Relaxed structures from a DFT study of interstitial H in amorphous In-Mg oxide (In:Mg = 5:1)

They can include metastable forms and reference structures, such as a clean host or a free molecule. Learned potentials proposed many of the starting structures, and made any amorphous part.

A periodic cell (HIn50Mg10O85, charge +1), relaxed in r2SCAN:
146
Lattice="12.3507 0 0 0 12.3507 0 0 0 12.3507" pbc="T T T"
In 5.062 0.385 0.054
O 5.574 9.337 0.072
O 0.752 11.897 0.1
In 11.59 1.115 0.286
In 2.227 6.416 0.369
O 3.26 4.384 0.547
O 9.507 0.344 0.63
In 11.77 4.289 0.563
O 1.908 8.681 0.608
In 6.889 7.843 0.746
O 8.737 6.898 0.783
O 3.726 11.137 0.84
O 5.32 6.468 0.918
O 5.719 2.169 1.023
In 8.47 2.197 1.097
In 5.577 4.272 1.15
O 7.829 4.271 1.2
O 10.553 2.755 1.339
O 10.92 10.133 1.324
In 8.59 10.967 1.308
O 6.56 11.937 1.356
In 10.665 7.93 1.465
In 2.099 12.343 1.742
O 10.996 5.837 1.903
O 7.373 9.373 2.129
In 5.341 10.364 2.149
O 12.243 0.775 2.367
O 0.568 3.959 2.448
O 2.461 6.413 2.432
In 8.968 5.553 2.532
O 2.959 1.638 2.641
In 2.669 3.767 2.594
O 0.176 7.988 2.625
In 2.156 8.702 2.706
Mg 0.488 5.973 2.848
Mg 4.524 6.599 2.812
In 5.911 1.278 2.94
O 4.634 4.643 2.932
O 7.96 1.586 3.01
O 4.345 8.655 3.013
O 1.521 10.758 3.046
In 11.515 11.26 2.985
In 11.395 2.57 3.372
O 9.268 11.001 3.373
O 7.513 6.747 3.503
O 9.97 7.967 3.532
O 4.888 11.911 3.636
O 9.757 4.127 3.881
In 8.262 9.042 4.027
In 8.713 0.319 4.532
O 5.154 2.428 4.465
In 11.785 8.219 4.535
O 2.7 3.655 4.735
O 10.553 1.209 4.786
In 3.235 1.584 4.805
O 0.354 6.093 4.785
O 11.835 10.345 4.833
H 8.046 3.81 4.922
Mg 4.621 4.365 4.872
O 2.155 8.501 4.896
O 6.456 9.8 5.016
O 5.06 6.48 5.13
In 10.961 5.139 5.199
In 4.519 8.603 5.179
In 1.727 10.613 5.259
O 1.711 0.358 5.452
O 12.051 3.38 5.46
O 7.349 4.105 5.548
In 7.294 6.381 5.486
O 7.079 0.806 5.726
In 5.426 11.749 5.668
O 3.755 10.433 6.049
Mg 1.429 4.056 6.12
O 8.479 8.191 6.096
Mg 5.929 2.388 6.306
Mg 1.493 7.175 6.322
O 8.946 11.302 6.311
O 11.976 7.864 6.541
O 4.354 1.035 6.646
O 9.623 5.629 6.643
In 10.987 10.985 6.649
In 10.904 2.202 6.706
O 4.958 4.118 6.828
In 7.146 9.544 7.079
O 2.182 5.527 7.212
O 5.26 8.352 7.204
Mg 5.052 6.221 7.268
O 0.832 10.717 7.263
In 10.148 7.545 7.42
In 1.542 0.459 7.541
O 11.564 0.454 7.514
In 8.188 4.315 7.533
O 9.037 2.367 7.609
O 1.784 2.641 7.607
O 7.047 6.137 7.585
In 8.016 0.373 7.697
O 6.174 11.337 7.72
O 2.288 8.299 7.956
O 10.638 9.493 8.094
In 3.795 9.739 8.097
O 6.54 1.877 8.3
In 3.504 3.826 8.253
O 11.249 3.496 8.563
In 4.878 0.57 8.706
In 0.474 9.275 8.774
O 3.116 11.804 8.784
O 4.325 5.79 9.033
O 7.671 9.188 9.1
In 2.246 6.485 9.172
Mg 7.659 7.2 9.17
O 0.289 7.239 9.348
O 9.178 11.94 9.252
Mg 11.245 0.05 9.431
O 9.605 7.188 9.412
O 0.813 0.831 9.547
In 0.586 2.928 9.508
O 8.043 4.295 9.619
O 4.309 2.495 9.812
O 2.125 4.319 9.901
In 9.623 9.759 9.948
In 9.745 3.044 9.978
O 4.634 9.531 9.95
In 6.436 2.827 10.172
O 11.557 10.615 10.262
O 1.769 9.952 10.558
In 6.467 10.226 10.58
O 5.896 12.305 10.552
O 10.654 1.347 10.747
In 11.234 6.557 10.665
In 2.054 12.027 10.691
In 5.053 6.217 10.938
O 6.989 6.99 10.972
Mg 8.847 0.254 11.077
O 3.222 7.168 11.08
O 8.072 2.112 11.282
O 10.22 4.741 11.318
O 6.007 4.426 11.436
In 2.792 3.014 11.463
O 8.357 10.521 11.536
In 8.173 5.306 11.659
In 3.507 9.297 11.71
O 0.577 2.764 11.769
O 11.01 8.306 11.764
O 3.091 1.026 11.94
O 0.428 5.835 11.98
In 0.108 9.85 12.071

A periodic cell (In50Mg10O85), relaxed in r2SCAN:
145
Lattice="12.3507 0 0 0 12.3507 0 0 0 12.3507" pbc="T T T"
In 5.012 0.355 0.022
O 5.554 9.333 0.009
O 0.824 11.906 0.162
In 11.725 1.13 0.404
In 2.255 6.412 0.391
In 11.779 4.313 0.522
O 3.339 4.432 0.492
In 6.917 7.876 0.611
O 8.766 6.947 0.692
O 2.055 8.567 0.694
O 9.589 0.327 0.802
O 3.715 11.117 0.805
O 5.428 6.437 0.889
O 5.487 2.161 0.983
In 8.607 2.234 1.053
In 5.631 4.243 1.126
O 7.887 4.301 1.106
O 10.649 2.771 1.38
In 8.483 10.98 1.361
O 6.492 11.945 1.372
In 10.617 7.976 1.467
O 10.755 10.142 1.455
O 10.94 5.85 1.867
In 2.104 12.235 1.885
O 7.283 9.313 2.129
In 5.28 10.317 2.153
O 0.576 3.995 2.432
O 12.297 0.7 2.462
In 8.922 5.587 2.484
O 2.307 6.238 2.454
O 2.851 1.685 2.614
In 2.711 3.935 2.59
O 0.143 8.011 2.61
In 2.242 8.516 2.782
In 5.85 1.238 2.867
O 7.783 1.927 2.876
O 4.732 4.692 2.927
Mg 0.374 5.988 2.863
Mg 5.221 6.609 2.975
O 4.459 8.539 3.059
O 1.93 10.603 3.14
In 11.605 2.603 3.347
In 10.885 11.729 3.303
O 7.306 6.565 3.423
O 8.961 11.042 3.438
O 9.812 7.888 3.527
O 4.834 11.897 3.616
O 9.739 4.097 3.863
In 8.223 9.171 4.062
O 5.121 2.398 4.427
O 10.434 1.284 4.546
In 11.651 8.325 4.452
In 3.198 1.585 4.744
In 8.475 2.394 4.725
O 2.707 3.681 4.711
O 0.148 6.206 4.799
O 11.741 10.455 4.78
Mg 4.663 4.357 4.853
O 2.219 8.417 4.957
O 6.437 9.79 5.073
O 5.132 6.482 5.179
In 4.527 8.585 5.231
In 1.747 10.594 5.221
In 10.887 5.083 5.272
O 1.67 0.37 5.435
O 12.098 3.378 5.424
In 7.345 6.291 5.481
O 7.102 0.917 5.636
O 7.258 4.083 5.552
In 5.494 11.777 5.608
O 3.78 10.448 6.043
Mg 1.472 3.99 6.147
O 8.49 8.121 6.109
Mg 5.827 2.411 6.318
Mg 1.393 7.156 6.287
O 11.899 8.12 6.499
O 4.321 1.023 6.618
In 11.075 2.059 6.639
In 10.993 10.761 6.741
O 9.065 2.459 6.819
O 4.834 4.107 6.81
O 9.65 5.616 6.769
O 8.914 10.974 6.77
In 7.235 9.606 7.108
O 2.068 5.515 7.195
O 0.89 10.627 7.232
Mg 5.055 6.179 7.272
O 5.301 8.364 7.282
O 11.579 0.291 7.446
In 1.563 0.397 7.528
In 8.055 0.457 7.49
In 8.094 4.245 7.499
In 10.167 7.554 7.482
O 1.735 2.587 7.624
O 7.026 6.104 7.608
O 6.171 11.396 7.688
O 2.349 8.224 7.983
In 3.818 9.742 8.056
O 6.577 1.963 8.223
In 3.475 3.754 8.279
O 11.18 3.18 8.534
O 10.804 9.46 8.453
In 4.881 0.57 8.644
In 0.58 9.132 8.715
O 3.096 11.791 8.772
O 4.301 5.716 9.027
Mg 7.56 7.24 9.108
O 9.202 0.65 9.19
In 2.228 6.385 9.164
O 0.216 7.072 9.196
O 7.648 9.227 9.179
Mg 11.196 0.186 9.416
O 0.785 0.751 9.525
O 9.524 7.201 9.47
In 0.53 2.851 9.608
O 8.081 4.109 9.57
O 4.326 2.461 9.789
O 2.09 4.25 9.899
In 9.656 2.774 9.956
O 4.478 9.73 9.995
In 6.468 2.645 10.217
In 9.595 9.423 10.231
O 5.876 0.045 10.504
O 1.392 9.937 10.584
In 6.395 10.308 10.564
In 11.241 6.519 10.653
O 10.833 11.085 10.71
In 2.046 11.966 10.679
O 10.875 1.453 10.93
O 6.958 6.92 10.9
In 5.026 6.105 10.951
O 3.217 7.132 11.034
Mg 9.177 0.103 11.155
O 10.247 4.703 11.253
O 8.099 1.993 11.384
O 6.053 4.34 11.388
In 2.856 2.99 11.487
In 8.198 5.271 11.55
O 8.255 10.554 11.556
O 10.956 8.361 11.67
In 3.453 9.264 11.734
O 3.086 0.986 11.834
O 0.688 2.797 11.844
O 0.425 5.886 11.97
In 12.121 10.122 12.116

A periodic cell (In50Mg10O85), relaxed in HSE06:
145
Lattice="12.3507 0 0 0 12.3507 0 0 0 12.3507" pbc="T T T"
In 5.006 0.36 0.029
O 5.567 9.319 0.001
O 0.805 11.919 0.174
In 11.71 1.144 0.409
In 2.263 6.393 0.39
In 11.77 4.324 0.518
O 3.32 4.401 0.506
In 6.91 7.865 0.621
O 8.752 6.948 0.694
O 2.156 8.519 0.722
O 9.568 0.336 0.783
O 3.722 11.123 0.815
O 5.444 6.421 0.894
O 5.474 2.151 1.013
In 8.602 2.234 1.046
In 5.614 4.232 1.125
O 7.881 4.298 1.1
In 8.485 10.981 1.34
O 10.639 2.784 1.369
O 10.72 10.134 1.42
O 6.49 11.939 1.362
In 10.609 7.986 1.459
O 10.923 5.867 1.86
In 2.089 12.211 1.897
O 7.28 9.318 2.121
In 5.284 10.32 2.152
O 0.556 3.996 2.433
O 2.286 6.218 2.45
O 12.247 0.703 2.466
In 8.917 5.579 2.472
O 2.803 1.662 2.634
In 2.69 3.935 2.602
O 0.143 8.03 2.603
Mg 0.357 6.002 2.849
In 2.25 8.501 2.796
In 5.878 1.226 2.877
O 7.795 1.941 2.878
O 4.718 4.688 2.925
Mg 5.235 6.598 2.978
O 4.475 8.54 3.073
O 1.942 10.592 3.158
In 11.586 2.617 3.341
O 7.322 6.546 3.428
O 8.958 11.049 3.413
In 10.855 11.769 3.354
O 9.811 7.935 3.516
O 4.884 11.888 3.626
O 9.746 4.114 3.867
In 8.22 9.19 4.048
O 5.125 2.386 4.425
In 11.641 8.347 4.435
O 10.426 1.312 4.549
In 3.207 1.579 4.744
In 8.468 2.414 4.731
O 2.704 3.662 4.71
Mg 4.655 4.34 4.848
O 0.128 6.223 4.776
O 11.717 10.471 4.79
O 2.232 8.417 4.962
O 6.459 9.788 5.086
O 5.144 6.482 5.181
In 4.545 8.584 5.234
In 1.768 10.584 5.236
In 10.902 5.082 5.27
O 12.097 3.378 5.438
O 1.714 0.347 5.459
In 7.333 6.299 5.478
O 7.116 0.923 5.641
O 7.28 4.099 5.565
In 5.503 11.776 5.62
O 8.489 8.115 6.112
O 3.797 10.432 6.053
Mg 1.481 3.974 6.157
Mg 5.829 2.405 6.325
Mg 1.375 7.158 6.273
O 11.883 8.12 6.474
O 4.34 1.011 6.619
In 11.069 2.066 6.647
O 9.07 2.475 6.814
O 4.822 4.098 6.804
O 9.701 5.613 6.785
In 11.006 10.762 6.758
O 8.929 10.979 6.8
In 7.249 9.608 7.109
O 2.038 5.521 7.187
O 0.889 10.62 7.235
Mg 5.069 6.164 7.268
O 5.306 8.361 7.275
O 11.585 0.299 7.437
In 1.567 0.387 7.537
In 8.052 0.461 7.49
In 8.141 4.273 7.492
In 10.166 7.562 7.466
O 1.755 2.577 7.631
O 7.04 6.104 7.603
O 6.186 11.395 7.681
O 2.349 8.232 7.999
In 3.829 9.725 8.059
O 6.567 1.939 8.233
In 3.488 3.739 8.287
O 10.824 9.453 8.449
O 11.187 3.154 8.552
In 4.885 0.559 8.65
In 0.589 9.134 8.732
O 3.097 11.79 8.778
O 4.3 5.708 9.012
In 2.235 6.38 9.145
Mg 7.573 7.237 9.105
O 9.198 0.683 9.18
O 0.239 7.081 9.223
O 7.639 9.223 9.178
Mg 11.186 0.217 9.407
O 0.783 0.75 9.526
O 9.537 7.218 9.45
In 0.543 2.846 9.599
O 8.091 4.105 9.556
O 4.341 2.462 9.788
O 2.099 4.233 9.893
In 9.655 2.774 9.962
O 4.471 9.72 9.999
In 6.474 2.665 10.197
In 9.585 9.424 10.206
O 5.849 0.013 10.515
O 1.356 9.955 10.607
In 6.39 10.301 10.569
In 11.248 6.54 10.657
O 10.797 11.101 10.671
In 2.034 11.965 10.682
O 10.863 1.456 10.94
In 5.037 6.092 10.928
O 6.962 6.899 10.891
O 3.231 7.096 11.031
Mg 9.168 0.111 11.14
O 10.24 4.736 11.251
O 8.084 2.01 11.381
O 6.044 4.335 11.39
In 2.84 2.981 11.489
O 8.253 10.552 11.539
In 8.195 5.27 11.559
O 10.942 8.376 11.655
In 3.481 9.241 11.74
O 3.09 0.983 11.805
O 0.674 2.806 11.832
O 0.418 5.895 11.99
In 12.05 10.175 12.089

A periodic cell (HIn50Mg10O85, charge +1), relaxed in r2SCAN:
146
Lattice="12.3507 0 0 0 12.3507 0 0 0 12.3507" pbc="T T T"
In 5.063 0.379 0.07
O 5.587 9.377 0.073
O 0.754 11.887 0.125
In 11.592 1.111 0.292
In 2.225 6.402 0.379
O 3.297 4.393 0.546
O 9.5 0.347 0.624
In 11.757 4.285 0.563
O 1.928 8.664 0.649
In 6.937 7.906 0.676
O 8.742 6.909 0.766
O 5.424 6.483 0.931
O 3.731 11.143 0.866
O 5.726 2.17 1.021
In 8.465 2.199 1.091
In 5.552 4.276 1.146
O 7.825 4.261 1.174
O 10.548 2.745 1.336
O 10.885 10.133 1.324
In 8.584 10.98 1.31
O 6.559 11.937 1.381
In 10.623 7.939 1.467
In 2.114 0.009 1.776
O 10.949 5.844 1.888
O 7.391 9.375 2.164
In 5.337 10.36 2.177
O 12.242 0.765 2.377
O 2.298 6.298 2.426
O 0.521 3.95 2.467
In 8.92 5.546 2.515
O 2.921 1.717 2.633
In 2.656 3.931 2.631
O 0.122 8.03 2.645
In 2.184 8.579 2.744
Mg 0.384 5.974 2.841
In 5.901 1.296 2.946
O 7.949 1.611 3.011
O 4.681 4.712 2.957
Mg 5.193 6.625 2.993
O 4.409 8.606 3.042
O 1.54 10.722 3.046
In 11.564 11.231 2.966
In 11.404 2.572 3.368
O 7.306 6.568 3.439
O 9.282 11.058 3.377
O 9.853 7.933 3.549
O 4.863 11.932 3.64
O 9.729 4.136 3.873
In 8.299 9.231 4.092
In 8.72 0.381 4.538
O 5.141 2.445 4.471
In 11.697 8.209 4.539
O 10.556 1.257 4.805
In 3.21 1.62 4.778
O 2.703 3.702 4.757
O 0.281 6.136 4.779
O 11.82 10.334 4.829
H 8.023 3.798 4.933
Mg 4.628 4.388 4.889
O 2.197 8.483 4.916
O 6.443 9.843 5.042
In 10.927 5.124 5.203
O 5.133 6.507 5.174
In 4.484 8.607 5.209
In 1.724 10.612 5.245
O 1.71 0.366 5.445
O 12.053 3.405 5.486
In 7.379 6.4 5.489
O 7.335 4.102 5.564
O 7.069 0.822 5.731
In 5.403 11.774 5.675
O 8.47 8.235 6.086
O 3.741 10.451 6.065
Mg 1.429 4.056 6.153
Mg 5.912 2.399 6.313
Mg 1.467 7.183 6.326
O 8.959 11.33 6.282
O 11.964 7.902 6.548
O 9.554 5.674 6.599
In 10.994 11.004 6.647
O 4.333 1.054 6.652
In 10.914 2.218 6.729
O 4.959 4.133 6.847
In 7.093 9.539 7.103
O 2.155 5.542 7.226
O 5.233 8.373 7.231
Mg 5.082 6.234 7.279
O 0.833 10.724 7.256
In 10.145 7.563 7.43
In 1.553 0.466 7.538
O 11.572 0.464 7.52
In 8.157 4.311 7.542
O 9.043 2.376 7.628
O 1.788 2.647 7.623
O 7.063 6.164 7.592
In 8.012 0.379 7.693
O 6.172 11.357 7.735
O 2.271 8.312 7.966
O 10.624 9.516 8.095
In 3.765 9.758 8.119
O 6.538 1.89 8.298
In 3.506 3.842 8.273
O 11.258 3.513 8.575
In 4.867 0.588 8.71
In 0.462 9.286 8.78
O 3.111 11.81 8.796
O 4.323 5.811 9.037
O 7.668 9.197 9.104
In 2.242 6.497 9.183
Mg 7.67 7.209 9.172
O 9.177 11.945 9.249
Mg 11.253 0.055 9.435
O 0.282 7.248 9.351
O 9.612 7.198 9.414
In 0.593 2.931 9.524
O 0.818 0.832 9.552
O 8.037 4.298 9.622
O 4.305 2.496 9.819
O 2.132 4.322 9.92
In 9.743 3.047 9.977
O 4.62 9.55 9.966
In 9.622 9.774 9.951
In 6.43 2.82 10.181
O 11.564 10.617 10.268
O 1.77 9.947 10.585
In 6.458 10.256 10.563
O 5.899 12.33 10.558
O 10.659 1.35 10.749
In 11.235 6.555 10.674
In 2.046 12.026 10.708
In 5.055 6.222 10.95
O 6.993 6.996 10.955
Mg 8.851 0.263 11.073
O 3.227 7.172 11.1
O 8.075 2.112 11.274
O 10.21 4.742 11.317
O 5.999 4.427 11.43
In 2.792 3.01 11.488
O 8.349 10.515 11.538
In 8.159 5.303 11.654
In 3.51 9.299 11.74
O 0.581 2.759 11.78
O 11.019 8.308 11.771
O 3.094 1.02 11.947
O 0.425 5.817 11.968
In 0.114 9.841 12.088

A periodic cell (HIn50Mg10O85, charge +1), relaxed in HSE06:
146
Lattice="12.3507 0 0 0 12.3507 0 0 0 12.3507" pbc="T T T"
In 5.056 0.387 0.067
O 5.578 9.348 0.063
O 0.756 11.889 0.127
In 11.597 1.109 0.294
In 2.206 6.401 0.373
O 9.496 0.349 0.62
In 11.759 4.291 0.566
O 3.283 4.377 0.554
In 6.932 7.895 0.689
O 1.952 8.653 0.653
O 8.732 6.908 0.777
O 5.452 6.46 0.944
O 3.735 11.153 0.861
O 5.675 2.163 1.05
In 8.486 2.2 1.089
In 5.539 4.263 1.149
O 7.826 4.247 1.172
O 10.559 2.747 1.324
O 10.885 10.137 1.326
In 8.562 10.995 1.301
O 6.548 11.924 1.355
In 10.623 7.943 1.492
In 2.11 12.338 1.785
O 10.943 5.851 1.889
O 7.383 9.38 2.159
In 5.328 10.359 2.162
O 12.215 0.75 2.371
O 2.274 6.291 2.41
O 0.511 3.95 2.474
In 8.92 5.529 2.507
In 2.645 3.926 2.635
O 2.871 1.701 2.653
O 0.123 8.04 2.66
In 2.183 8.566 2.744
Mg 0.371 5.981 2.846
In 5.912 1.289 2.954
O 7.948 1.599 2.986
O 4.665 4.711 2.955
Mg 5.22 6.61 3.001
O 4.41 8.605 3.044
In 11.551 11.224 2.958
O 1.556 10.714 3.053
In 11.407 2.582 3.355
O 9.261 11.076 3.365
O 7.329 6.538 3.454
O 9.854 7.992 3.559
O 4.905 11.919 3.635
O 9.75 4.147 3.864
In 8.289 9.261 4.094
In 8.741 0.411 4.527
O 5.135 2.441 4.464
In 11.694 8.224 4.543
O 10.563 1.303 4.786
In 3.213 1.622 4.781
O 2.696 3.692 4.756
O 0.248 6.161 4.775
O 11.832 10.349 4.82
H 8.026 3.818 4.95
Mg 4.62 4.378 4.887
O 2.203 8.483 4.917
O 6.443 9.824 5.061
In 10.931 5.119 5.209
O 5.149 6.511 5.176
In 4.471 8.596 5.203
In 1.737 10.61 5.243
O 1.748 0.351 5.468
O 12.055 3.425 5.528
In 7.38 6.404 5.497
O 7.345 4.12 5.581
O 7.068 0.816 5.698
In 5.414 11.765 5.671
O 8.446 8.249 6.1
O 3.751 10.438 6.067
Mg 1.443 4.042 6.175
Mg 5.913 2.389 6.307
Mg 1.446 7.187 6.33
O 9.034 11.428 6.26
O 11.947 7.914 6.547
O 4.356 1.038 6.645
O 9.56 5.691 6.587
In 11.027 11.023 6.637
In 10.915 2.212 6.728
O 4.942 4.125 6.844
In 7.017 9.482 7.123
O 2.132 5.549 7.232
O 5.187 8.354 7.233
Mg 5.089 6.215 7.282
O 0.838 10.716 7.259
In 10.129 7.582 7.419
In 1.563 0.46 7.547
O 11.602 0.476 7.518
In 8.194 4.327 7.542
O 9.04 2.39 7.57
O 1.81 2.637 7.636
O 7.072 6.167 7.601
In 8.02 0.391 7.655
O 6.202 11.351 7.71
O 2.255 8.316 7.979
O 10.612 9.537 8.069
In 3.735 9.756 8.118
O 6.55 1.868 8.3
In 3.518 3.829 8.287
O 11.252 3.473 8.606
In 4.882 0.577 8.703
In 0.446 9.282 8.781
O 3.117 11.818 8.793
O 4.315 5.803 9.037
O 7.646 9.191 9.112
In 2.243 6.493 9.174
Mg 7.698 7.199 9.191
O 9.175 11.984 9.236
Mg 11.268 0.074 9.435
O 9.634 7.18 9.391
O 0.298 7.259 9.376
In 0.603 2.922 9.522
O 0.828 0.829 9.557
O 8.051 4.279 9.617
O 4.332 2.497 9.811
O 2.142 4.296 9.918
In 9.574 9.884 9.871
In 9.757 3.061 10.017
O 4.6 9.57 9.961
In 6.444 2.823 10.165
O 11.54 10.607 10.257
O 1.757 9.962 10.6
In 6.435 10.252 10.583
O 5.873 12.311 10.56
In 11.239 6.572 10.681
In 2.052 12.027 10.71
O 10.656 1.349 10.76
In 5.06 6.2 10.944
O 6.991 6.969 10.957
Mg 8.851 0.28 11.073
O 3.24 7.146 11.108
O 8.069 2.119 11.284
O 10.198 4.761 11.327
O 5.999 4.413 11.432
In 2.783 3.007 11.495
O 8.338 10.54 11.516
In 8.151 5.298 11.67
In 3.5 9.282 11.73
O 0.575 2.756 11.777
O 11.091 8.269 11.835
O 3.101 1.023 11.917
O 0.432 5.783 11.948
In 0.098 9.853 12.083

A periodic cell (HIn50Mg10O85, charge +1), relaxed in r2SCAN:
146
Lattice="12.3507 0 0 0 12.3507 0 0 0 12.3507" pbc="T T T"
In 5.062 0.38 0.058
O 5.58 9.351 0.077
O 0.752 11.889 0.114
In 11.593 1.113 0.284
In 2.243 6.403 0.388
O 3.283 4.381 0.547
O 9.505 0.343 0.622
In 11.763 4.289 0.565
O 1.917 8.671 0.632
In 6.91 7.866 0.724
O 8.74 6.902 0.77
O 5.363 6.472 0.921
O 3.729 11.14 0.851
O 5.723 2.165 1.017
In 8.47 2.197 1.09
In 5.569 4.269 1.141
O 7.83 4.263 1.176
O 10.553 2.748 1.336
O 10.902 10.125 1.328
In 8.586 10.973 1.305
O 6.559 11.935 1.365
In 10.639 7.925 1.463
In 2.108 12.348 1.761
O 10.968 5.836 1.903
O 7.384 9.376 2.149
In 5.338 10.363 2.163
O 12.244 0.768 2.369
O 2.408 6.354 2.445
O 0.549 3.955 2.457
In 8.928 5.553 2.526
O 2.938 1.677 2.636
In 2.669 3.849 2.615
O 0.143 8.006 2.637
In 2.171 8.632 2.73
Mg 0.448 5.974 2.843
In 5.903 1.288 2.94
O 4.668 4.656 2.945
Mg 4.88 6.611 2.923
O 7.952 1.596 3.006
O 4.378 8.635 3.03
O 1.529 10.734 3.046
In 11.544 11.244 2.973
In 11.402 2.57 3.366
O 7.335 6.624 3.432
O 9.274 11.032 3.374
O 9.883 7.929 3.538
O 4.873 11.921 3.637
O 9.733 4.128 3.874
In 8.282 9.166 4.065
In 8.717 0.356 4.533
O 5.146 2.427 4.472
In 11.72 8.206 4.533
O 2.702 3.674 4.748
O 10.558 1.231 4.79
In 3.219 1.596 4.79
O 0.312 6.117 4.779
O 11.82 10.331 4.827
H 8.027 3.807 4.917
Mg 4.627 4.365 4.883
O 2.181 8.492 4.911
O 6.444 9.826 5.031
O 5.077 6.493 5.144
In 10.94 5.128 5.191
In 4.489 8.61 5.199
In 1.721 10.608 5.253
O 1.706 0.358 5.448
O 12.051 3.391 5.467
O 7.334 4.106 5.548
In 7.324 6.395 5.464
O 7.075 0.811 5.729
In 5.412 11.762 5.672
Mg 1.427 4.053 6.137
O 8.468 8.211 6.078
O 3.744 10.446 6.064
Mg 5.92 2.389 6.312
Mg 1.473 7.176 6.321
O 8.952 11.312 6.291
O 11.964 7.886 6.541
O 9.588 5.652 6.614
In 10.989 10.99 6.648
O 4.341 1.042 6.652
In 10.908 2.208 6.714
O 4.961 4.123 6.839
In 7.113 9.536 7.093
O 2.163 5.531 7.22
O 5.242 8.361 7.217
Mg 5.065 6.226 7.269
O 0.828 10.718 7.26
In 10.142 7.55 7.423
In 1.548 0.46 7.54
O 11.564 0.457 7.515
In 8.171 4.317 7.526
O 9.037 2.373 7.609
O 1.785 2.641 7.614
O 7.055 6.157 7.573
In 8.015 0.372 7.693
O 6.173 11.344 7.728
O 2.277 8.303 7.96
O 10.628 9.501 8.096
In 3.776 9.746 8.112
O 6.54 1.878 8.298
In 3.504 3.832 8.261
O 11.254 3.502 8.564
In 4.872 0.574 8.71
In 0.466 9.277 8.777
O 3.111 11.804 8.793
O 4.323 5.8 9.032
O 7.67 9.186 9.101
In 2.242 6.488 9.178
Mg 7.662 7.198 9.168
O 9.177 11.938 9.248
O 0.283 7.239 9.347
Mg 11.247 0.049 9.431
O 9.608 7.187 9.413
O 0.813 0.828 9.55
In 0.587 2.925 9.515
O 8.041 4.3 9.612
O 4.308 2.493 9.813
O 2.127 4.316 9.91
In 9.743 3.046 9.971
O 4.627 9.532 9.96
In 9.625 9.756 9.955
In 6.435 2.826 10.17
O 11.56 10.614 10.267
O 1.769 9.945 10.573
In 6.463 10.233 10.573
O 5.897 12.309 10.554
O 10.656 1.35 10.743
In 11.238 6.553 10.671
In 2.047 12.022 10.7
In 5.054 6.22 10.94
O 6.99 6.993 10.963
Mg 8.848 0.258 11.071
O 3.221 7.165 11.091
O 8.074 2.112 11.272
O 10.218 4.741 11.314
O 6.003 4.427 11.426
In 2.791 3.009 11.474
O 8.354 10.514 11.536
In 8.168 5.306 11.651
In 3.507 9.293 11.727
O 0.577 2.763 11.774
O 11.008 8.308 11.762
O 3.092 1.02 11.939
O 0.431 5.834 11.99
In 0.111 9.841 12.082
